{"formula": "Cs2SnHgBr6", "sg": "R-3, No. 148", "case": "neutral mercury on the cesium site, 30-atom cell, from the pure elements", "xc": "DFT (r2SCAN)", "remark": "doubtful: it includes the strain energy of another functional's geometry", "E_form [eV]": 4.2}
{"formula": "Ca3Y3AsP2S3", "sg": "Cm", "xc": "r2SCAN+rVV10", "formation enthalpy [eV/atom]": -2.1}
{"formula": "Ag5Cu", "sg": "P-3m1, No. 164", "xc": "SevenNet-0 (machine-learned potential)", "lowest zone-center optical phonon frequency (negative if imaginary) [1/cm]": 29.33}
{"formula": "TiSn2PtS8", "sg": "P2/m", "case": "neutral S vacancy (next to 2 Sn and 1 Ti), 24-atom cell, from the pure elements", "xc": "DFT (LDA)", "remark": "doubtful: it includes the strain energy of another functional's geometry", "E_form [eV]": 1.3}
{"formula": "Mn2Ga2Si", "case": "slab cut parallel to the (0001) plane, about 10 Å thick (on the ordered crystal's own axes)", "xc": "vdW-DF-cx", "net spin moment [Bohr magnetons per atom]": 0.8}
{"formula": "In7N2PAs4", "sg": "Imm2, No. 44", "case": "neutral indium vacancy defect (site 5 of 7), 28-atom cell", "xc": "DFT (r2SCAN)", "calculated energy gap between occupied and unoccupied states [eV]": 0.000}
{"formula": "ordered Zr0.5Ti0.5Si2", "sg": "Pmma, No. 51", "case": "(100) face, 7.2 Å film", "xc": "DFT-PBEsol", "mean density of states in a window of roughly ±0.2 eV centred on EF [states/eV per atom]": 0.443}
{"formula": "AlB2-type ScB2", "sg": "P6/mmm", "xc": "DFT-PBEsol", "mean density of states in a window of roughly ±0.4 eV centred on EF [states/eV per atom]": 0.287}